Calculations on the thallium niobium selenide Tl3Nb2Se4 (R3m) (element: Tl) with r2SCAN, initial state alone yield a mean initial-state E_B(Tl 4f7/2) of 117.86 eV and a site-to-site spread (max − min) of Tl 4f7/2 binding energies in the initial-state approximation of 0.26 eV.